r²SCAN gives the (001) face of tetragonal rhenium ruthenium aluminum germanide (ReRu2Al3Ge2) [P4/mmm] an E_surf of 1.60 J/m².

r2SCAN+rVV10 gives tetragonal AgGaGeSe4 [I-4] a modulus of elasticity in shear of 20 GPa and a modulus of elasticity of 50 GPa.

r2SCAN+U gives LuCu6Ta7O22 [C2] a modulus of elasticity in shear of 58 GPa and a modulus of elasticity of 157 GPa.

r²SCAN gives cubic intermetallic TiMoTc2 [Fm-3m] a calculated density of 9.50 g cm⁻³, an E_hull (compound itself excluded from the hull) of -50 meV per atom, a cohesive energy of 6.11 eV/atom and a D(E_F) of 0.32 per eV per atom.